| formula | case | functional | remark | distance from the vacant site to Si (the 2 nearest Si) [Å] | distance from the vacant site to Si (the 3rd nearest Si) [Å] |
|---|---|---|---|---|---|
| β-Si₃N₄ | N vacancy, N(6h) site, +1 charge state | r2SCAN | a lower structure may have been missed; this charge state may not be the stable one | 1.74 | 1.81 |